DFT results

| formula | space group | system | functional | remark | result |
|---|---|---|---|---|---|
| LaBi3 | Pm-3m | - | PBEsol | doubtful | average Fermi velocity 8.180 10⁵ m/s |
| Nb2PtCu | P4/mmm | - | LDA (VWN) | doubtful | average Fermi velocity 3.059 10⁵ m/s |
| Nb2CuAl | Pmmm | under biaxial strain of +0.5% in the (001) plane | LDA | doubtful | average Fermi velocity 3.454 10⁵ m/s |
| Au3Ni | Pm-3m | at the lattice parameters of Pt3Ni | rSCAN | - | average Fermi velocity 6.361 10⁵ m/s; largest on-site spin moment 0.071 μB |
| rock salt HgO | Fm-3m | - | r²SCAN+D3(BJ) | - | average Fermi velocity 3.185 10⁵ m/s |
| 4H-Au | P63/mmc | +1.5% [0001] uniaxial strain, lateral dimensions fixed | RPBE | - | average Fermi velocity 13.40 10⁵ m/s |
| NbBiCl | R3m | - | LAK | - | average Fermi velocity 5.114 10⁵ m/s |
| L12 Ni3Fe | - | - | PBE | doubtful | average Fermi velocity 3.165 10⁵ m/s |
| HfTiN2 | P-6m2 | -3% biaxial strain in the (11-20) plane, other dimensions held | LDA | doubtful | average Fermi velocity 4.555 10⁵ m/s |
| AuTlAsCl | P3m1 | under 4 GPa | rev-vdW-DF2 | doubtful | average Fermi velocity 2.789 10⁵ m/s |
| HgSiBi2 | P3m1 | at 3 GPa | r2SCAN | doubtful | average Fermi velocity 4.979 10⁵ m/s |
| CdZn2Sn | F-43m | - | PBE | - | average Fermi velocity 10.72 10⁵ m/s |
| PtAgCu2 | P4/mmm | - | PBE | doubtful | average Fermi velocity 8.176 10⁵ m/s |
| hexagonal close-packed Ge | - | - | WC | doubtful | average Fermi velocity 13.62 10⁵ m/s |
| ZrHfN2 | P-6m2 | - | PBE+SOC | doubtful | average Fermi velocity 4.757 10⁵ m/s |
| AuSb2 | Fm-3m | - | LDA | - | average Fermi velocity 11.45 10⁵ m/s; c11 103.3 GPa; c12 82.35 GPa; c44 -6.00 GPa |
| CuSn | P4/mmm | - | r2SCAN | doubtful | average Fermi velocity 12.02 10⁵ m/s |
| B2 MnRh | - | - | PBEsol | doubtful | average Fermi velocity 3.877 10⁵ m/s |
| InGaNSb | P3m1 | under biaxial strain of -1% in the (0001) plane | LDA | doubtful | average Fermi velocity 4.561 10⁵ m/s |
| CuPdNiZn | F-43m | - | PBE | - | average Fermi velocity 6.973 10⁵ m/s |
| IrNiSi | F-43m | at the lattice parameters of CoNiSi | LDA | - | average Fermi velocity 4.526 10⁵ m/s; c11 423.5 GPa; c12 382.9 GPa; c44 -42.39 GPa |
| MnCuHg2 | P4/mmm | - | LDA | doubtful | average Fermi velocity 4.635 10⁵ m/s |
| HfTaSi2 | Cmmm | - | PBEsol | doubtful | average Fermi velocity 5.316 10⁵ m/s |
| MnCuCd2 | P4/mmm | under biaxial strain of +2.4% in the (001) plane | r2SCAN | doubtful | average Fermi velocity 6.956 10⁵ m/s |
| TiCrTe2 | P-3m1 | - | PBE | - | average Fermi velocity 2.505 10⁵ m/s; near-E_F spin polarization 4.01 %; largest on-site spin moment 3.594 μB |
| L12-ordered CuPt3 | - | shear strain of +1.2% between the [110] and [001] directions | LDA | doubtful | average Fermi velocity 4.160 10⁵ m/s; shearing stress (τ) 1.484 GPa |
| ThZn2 | P6/mmm | on the lattice of ThNi2 | r2SCAN | doubtful | average Fermi velocity 3.636 10⁵ m/s |
| CsCl-type MgRh | - | - | PBEsol | - | average Fermi velocity 5.988 10⁵ m/s |
| CsCl-type RhAl | - | - | SCAN | - | average Fermi velocity 5.395 10⁵ m/s |
| GdScTe2 | R-3m | - | PBE | - | average Fermi velocity 3.049 10⁵ m/s; largest on-site spin moment 6.842 μB |
| Nb2Mo | P-3m1 | - | PBEsol | doubtful | average Fermi velocity 5.578 10⁵ m/s |
| PdAu | R-3m | - | PBEsol | - | average Fermi velocity 5.053 10⁵ m/s |